DFT results

LaPtPdIn intermetallic in P6_3mc, #186 was studied in HSE (remark: doubtful: it includes the strain energy of another functional's geometry), where its E_form equals -1.04 eV per atom.
Within HSE, La2Cu2Ga intermetallic in P4/mbm, #127 (remark: doubtful: it includes the strain energy of another functional's geometry) is found to have an E_form of -0.33 eV per atom.
Within MACE-MPA-0 (machine-learned potential), Bi4SiGeO10 in Cm is found to have an E_form of -1.81 eV per atom.
Pd3NiGa4 intermetallic in R3, #146 was studied in HSE, where its E_form equals -0.72 eV per atom.
the yttrium bismuth oxide YBiO3 in R-3, #148 was studied in r²SCAN, where its E_form equals -2.57 eV per atom.
Within r2SCAN-L, the niobium copper gallium carbide Nb4CuGaC2 in P-6m2, #187 (remark: doubtful: it includes the strain energy of another functional's geometry) is found to have an E_form of -0.43 eV per atom.
Pb4Si4Ge5C3 in Imm2, #44 was studied in DFT-LDA (remark: doubtful: it includes the strain energy of another functional's geometry), where its E_form equals 0.53 eV per atom.
Within MACE-MPA-0 (machine-learned potential), the strontium cobalt zinc phosphide SrCoZnP in P4/nmm, #129 is found to have an E_form of -0.58 eV per atom.
the titanium silicide Ti5Si in Cmmm, #65 was studied in r2SCAN+rVV10, where its E_form equals -0.30 eV per atom.
Ti2WRu intermetallic in P4/mmm, #123 was studied in r2SCAN+SOC, where its E_form equals -0.38 eV per atom.
Within r2SCAN+SOC, ScIrGa2 intermetallic in P2_1/m, #11 is found to have an E_form of -0.80 eV per atom.
Within r2SCAN+D3(BJ), the vanadium sulfide VS3 in P-1, #2 (remark: doubtful: it includes the strain energy of another functional's geometry) is found to have an E_form of -0.82 eV per atom.
InGaBi2 in C2/m was studied in HSE (remark: doubtful: it includes the strain energy of another functional's geometry), where its E_form equals 0.07 eV per atom.
Within PET-MAD-S 1.6 (machine-learned potential), Ti5CN4 in I4/mmm, #139 is found to have an E_form of -1.82 eV per atom.
Within HSE, Hf5Mn4Ga intermetallic in P4/mmm, #123 (remark: doubtful: it includes the strain energy of another functional's geometry) is found to have an E_form of 0.19 eV per atom.
Within GGA-PBEsol, In2AlAs3 in C2221 is found to have an E_form of -0.27 eV per atom.
the cesium aluminum telluride CsAlTe2 in C2/c, #15 was studied in r²SCAN, where its E_form equals -1.02 eV per atom.
Within HSE, AgGe2As3 in Cc is found to have an E_form of 0.00 eV per atom.
Within r2SCAN+D3(BJ), the niobium tungsten oxide Nb2W2O11 in R-3m, #166 is found to have an E_form of -2.52 eV per atom.
the titanium indium carbide Ti4In2C in I4_1/amd, #141 was studied in r²SCAN, where its E_form equals -0.53 eV per atom.
the tungsten molybdenum aluminum nitride WMo2AlN4 in P3m1, #156 was studied in r2SCAN+SOC (remark: doubtful: it includes the strain energy of another functional's geometry), where its E_form equals -0.49 eV per atom.
Nb5Au intermetallic in Cmmm, #65 was studied in HSE, where its E_form equals -0.07 eV per atom.
Within r2SCAN+D3(BJ)-ATM, ordered Mg0.5Cd0.25Zn0.25O in I-42m, #121 is found to have an E_form of -2.13 eV per atom.
PbSnSi6C4Ge4 in Amm2, #38 was studied in MS2 (remark: doubtful: it includes the strain energy of another functional's geometry), where its E_form equals 0.39 eV per atom.